DFT results

formula & space group & system & method & remark & E$_{surf}$ [J/m²] \\
\hline
SrTi2SnO6 & I4mm & (110) surface & r2SCAN meta-GGA & - & 0.9 \\
trifluoramine (NF$_3$) & P$\bar{3}$ & (10$\bar{1}$1) slab & r2SCAN+rVV10 & - & 0.1 \\
Sc$_2$O(100) surface & Pn$\bar{3}$m & - & r2SCAN+rVV10 & - & 1.1 \\
HfNb$_3$C$_4$(10$\bar{1}$2) surface & P$\bar{3}$m1 & - & DFT (PBEsol) & - & 2.7 \\
LiCaSbSiO$_6$(210) surface & P4$_2$/n & - & r2SCAN meta-GGA & may be polar & 1.5 \\
BONH$_2$(041) surface & P$\bar{1}$ & - & r2SCAN+rVV10 & - & 0.2 \\
hafnium(IV) oxide (HfO$_2$) & Pbcn & (010) slab & r2SCAN meta-GGA & - & 1.5 \\
ThCuPSe(10$\bar{1}$3) surface & P3m1 & - & r2SCAN meta-GGA & may be polar & 0.6 \\
Ni$_3$PdO$_8$(10$\bar{1}$1) surface & R$\bar{3}$m & spin polarization neglected & r2SCAN meta-GGA & - & 1.8 \\
Sb4TeS5 & Pmn21 & (010) surface & r2SCAN+D4 & - & 0.1 \\
CsMoOBr$_2$F$_3$(010) surface & C2/m & - & r2SCAN+rVV10 & perhaps lowered by a distortion & 0.1 \\
Pd$_2$H$_3$(12$\bar{3}$2) surface & R$\bar{3}$c & - & r2SCAN meta-GGA & perhaps lowered by a distortion & 0.4 \\
ordered K$_{0.5}$Na$_{4.5}$InO$_4$(010) surface & Pnma & - & r2SCAN meta-GGA & - & 0.7 \\
Hg3V2O6 & C2/m & (110) surface & r2SCAN meta-GGA & - & 0.2 \\
PbTi$_2$GeO$_6$(0001) surface & R3 & - & r2SCAN meta-GGA & - & 0.3 \\
CuBe$_2$BS$_4$(210) surface & Pnma & - & r2SCAN+rVV10 & - & 0.7 \\
dimolybdenum trioxide (Mo$_2$O$_3$) & Pbcn & (211) slab & r2SCAN+U & - & 1.9 \\
InPb$_2$Bi(112) surface & I4/mmm & - & r2SCAN meta-GGA & - & 0.3 \\
MoB2 & R-3m & (10-17) surface & DFT (PBEsol) & - & 2.1 \\
Sr$_3$Mg$_6$Si$_5$(12$\bar{3}$3) surface & P6$_3$/m & - & r2SCAN meta-GGA & may be polar & 0.9 \\
TlNbSe$_3$(011) surface & P2$_1$/c & - & r2SCAN+rVV10 & - & 0.3 \\
(102)-oriented CaBe2Ge2-type PrIr2Si2 surface & - & - & r2SCAN meta-GGA & - & 1.8 \\
CeHf$_3$O$_8$(11$\bar{2}$) surface & P$\bar{1}$ & - & r2SCAN meta-GGA & - & 1.1 \\
indium monochloride (InCl) & Cmcm & (010) slab & r2SCAN meta-GGA & - & 0.1 \\